- Sc3VRu4 [#123]: SOGGA volume 15.1 Å³/atom
- Nb2TiSiC4 [#156], uniaxially strained by +2.4% along [11-20], zero transverse strain: SevenNet-l3i5 (machine-learned potential) lowest optical phonon at the zone centre (negative if imaginary) 87.40 cm⁻¹
- LaPdGe2Si [#107]: DFT-PBEsol energy of formation -0.77 eV/atom
- CrPt4Pd [Pmmm]: DFT (LDA) density of states within about 0.4 eV of the Fermi level 1.334 states/eV per atom, spin polarisation near the Fermi level 17.02 %, largest spin moment on one atom 1.264 μB
- MgLa2 [#63], (001)-plane biaxial strain: +1%, cell clamped out of plane: MS1 density of states within about 0.2 eV of the Fermi level 1.121 states/eV per atom
- MoSeTe [#6]: optB88-vdW (remark: doubtful) mean electron mass 0.78 m_e
- SnGe [#166]: DFT (LDA) calculated band gap 0.00 eV
- MgCdHgSe3 [Cm]: DFT-r2SCAN hole mass (harmonic mean over directions) 0.281 m_e
- ScAgSe2 [#113]: MS0 calculated band gap 0.92 eV
- In5P4Sb [#82], in the In5As4Sb lattice: DFT-HSE06 calculated smallest direct gap 0.568 eV
- Rb4KH5 [R-3m], -2% biaxial strain in the (0001) plane: DFT-r2SCAN strain normal to the (0001) plane 1.259 %
- KTaSe2 [P-6m2]: RPA@r2SCAN energy of formation -1.07 eV/atom
- Sc3In3Ga2N8 [#10], (010)-plane biaxial strain: +2.4%, cell clamped out of plane: DFT-PBEsol lowest optical phonon at the zone centre (negative if imaginary) -81.71 cm⁻¹
- CsInZrF6 [#5]: DFT-PBEsol lattice constant a 6.506 Å, lattice constant b 11.30 Å, density 3.551 g/cm³, mean distance to the nearest neighbour 2.205 Å, β of the conventional cell 90.03 °
- Sn3PbTe4 [Pm-3m]: PBE0 (remark: doubtful: it includes the strain energy of another functional's geometry) energy of mixing from PbTe and SnTe in the Fm-3m structure -21.64 meV/atom
- CsAuH2 [#166]: DFT-PBEsol (remark: doubtful: it relaxed to a cell whose proportions differ from the given one's by over 8%) lowest optical phonon at the zone centre (negative if imaginary) 38.00 cm⁻¹, mean electronic relative permittivity 2.943, long-wavelength refractive index (mean over directions) 1.716, birefringence (extraordinary less ordinary index) 0.088